When a •C≡Si_3 centre near the polar-face 4H-SiC/SiO2 interface (0.8 Å into the 4H-SiC from interface 2, the C face, (000-1), of 4H-SiC against SiO2, total charge 0, reaction: C-H + H2O → C-OH + H2) is calculated with r2SCAN + transition-state theory with a kT/h prefactor (remark: one path at one site in one model; not checked against measurements), the log10 of the zero-point-corrected forward rate per second (at 125 °C) is -37.8, the log10 of the zero-point-corrected forward rate per second (at 400 °C) is -16.9, the log10 of the zero-point-corrected reverse rate per second (at 125 °C) is -10.8 and the log10 of the zero-point-corrected reverse rate per second (at 400 °C) is -0.9.

We ran RPBE + transition-state theory with a kT/h prefactor on a Si-centred dangling bond with O₂Si back-bonds near the interface of SiO2 grown on Si(110) (1.4 Å into the amorphous SiO2 from interface 1, total charge 0, reaction: Si-H + HF → Si-F + H2) (remark: one path at one site in one model; not checked against measurements) and found that its log10 of the zero-point-corrected forward rate per second (at 125 °C) is -4.1 and its log10 of the zero-point-corrected forward rate per second (at 400 °C) is 3.1.